Simulation summary

With r²SCAN+rVV10, we obtain for the etch step (*Si)2(*SiH)Si• + SF4(g) → (*Si)2(*SiH)SiF + SF3(g) (the dangling bond taking F from SF4) on H-terminated Si(100)-(2×1) (one H per dimer atom) (1.18 nm² cell) a change in zero-point energy from the adsorbed reactant to the transition state of -0.04 eV, a ZPE(TS) − ZPE(separated reactants) of -0.04 eV and a zero-point energy term in the adsorption energy of the pre-reaction complex of 0.01 eV.
Calculations on the ligand transfer F* + Si(CH3)3(NMe2) → NMe2* + SiF(CH3)3, which hands NMe2 to a top Al atom (originally bonded to 2 O and 2 F) on (0001) surface of fluorinated α-Al2O3, 10.2 F atoms/nm² (1.37 nm² cell) with r²SCAN+rVV10 (remark: the starting site has a lower form) yield a ZPVE correction to the activation barrier from the adsorbed state of -0.02 eV, a zero-point correction to the apparent activation barrier, measured from the separated reactants of -0.02 eV, a zero-point energy change upon adsorption prior to reaction of 0.01 eV and a ZPE correction to the reaction energy (separated reactants → separated products) of 0.00 eV.
With r²SCAN+rVV10, we obtain for the etch step (*O)Si(OH)3 + H3PO4(g) → *OH + Si(OH)3(OPO(OH)2)(g) (H3PO4 breaking the last Si-O back bond; once the site has reacted with 2 H2O) on OH-terminated SiO2(101) (α-cristobalite, single silanols, 4.9 OH nm⁻²) (1.63 nm² cell) (remark: the saddle covers only part of the step) a change in zero-point energy from the adsorbed reactant to the transition state of -0.02 eV and a ZPE(TS) − ZPE(separated reactants) of 0.05 eV.
Calculations on the reaction N-H* + CoCp(CO)2 → N-Co(CO)2* + CpH (first ligand exchange) on β-phase Si3N4(0001) with surface group densities of 6.0 nm⁻² (NH2) and 6.0 nm⁻² (NH) (1.50 nm² cell) with r²SCAN+rVV10 yield a difference in zero-point energy between the transition state and the adsorbed state of -0.14 eV, a ΔZPE of the transition state relative to the separated reactants of -0.14 eV, a ZPE shift of the initial-state adsorption energy (before reaction) of 0.01 eV and a ZPE correction to the reaction energy, separated reactants → separated products of -0.09 eV.
With r²SCAN+rVV10, we obtain for the reaction PHC(CH3)3* → PH2* + CH2C(CH3)2(g) (β-hydride elimination; the group's β H atom goes to the P atom that bore the alkyl) at the two atoms of one dimer (Ge-PHC(CH3)3 and Ge-H) on otherwise H-covered Ge(001)-2×1 (2.56 nm² cell) (remark: its electronic state is in doubt) a ZPE contribution to the activation energy of -0.17 eV.
With r²SCAN+rVV10, we obtain for the etch step (*Si)3CH + CH3(g) → (*Si)3C• + CH4(g) (CH3• taking H) on H-terminated 4H-SiC(000-1) (one H per surface C atom) (0.98 nm² cell) (remark: on the hexagonally stacked one of this polytype's two terraces) a change in zero-point energy from the adsorbed reactant to the transition state of -0.04 eV, a ZPE(TS) − ZPE(separated reactants) of -0.03 eV, a zero-point energy term in the adsorption energy of the pre-reaction complex of 0.01 eV and a ZPE correction to the reaction energy (separated reactants → separated products) of 0.11 eV.
With r²SCAN+rVV10, we obtain for the reaction H2S(g) → SH* + H* (dissociative adsorption; SH goes to the Ga atom and H to the As atom) at two bonded surface atoms (bare Ga and bare As) on clean (110) surface of GaAs (1.35 nm² cell) a difference in zero-point energy between the transition state and the adsorbed state of -0.09 eV, a ΔZPE of the transition state relative to the separated reactants of -0.02 eV, a ZPE shift of the initial-state adsorption energy (before reaction) of 0.07 eV and a zero-point vibrational energy (ZPVE) correction to the reaction energy of the product relative to the separated reactants of 0.05 eV.
Calculations on the reaction C(CH3)3* → H* + CH2C(CH3)2(g) (β-hydride elimination; the group's β H atom goes to the Al atom that bore the alkyl) at two bonded surface atoms (Al-C(CH3)3 and bare As) on otherwise clean AlAs(110) (1.36 nm² cell) with r²SCAN+rVV10 (remark: the saddle covers only part of the step) yield a ZPE contribution to the activation energy of -0.21 eV.
With r²SCAN+rVV10, we obtain for the reaction Sb(CH3)3(g) → Sb(CH3)2* + CH3* (dissociative adsorption; Sb(CH3)2 goes to the As atom and CH3 to the In atom) at two bonded surface atoms (bare In and bare As) on clean (110) surface of InAs (1.57 nm² cell) a difference in zero-point energy between the transition state and the adsorbed state of -0.06 eV, a ΔZPE of the transition state relative to the separated reactants of -0.01 eV, a ZPE shift of the initial-state adsorption energy (before reaction) of 0.05 eV and a zero-point vibrational energy (ZPVE) correction to the reaction energy of the product relative to the separated reactants of 0.01 eV.
Calculations on the reaction O-H* + SiCl4 → O-SiCl3* + HCl (first ligand exchange) on hydroxylated monoclinic HfO2(-111), with 2.3 terminal OH, 2.3 bridging OH and 2.3 H2O per nm² (1.31 nm² cell) with r²SCAN+rVV10 (remark: other bonds change too; the saddle covers only part of the step) yield a ZPE(TS) − ZPE(adsorbed reactants) of -0.05 eV and a zero-point energy of the transition state relative to that of the isolated reactants of -0.02 eV.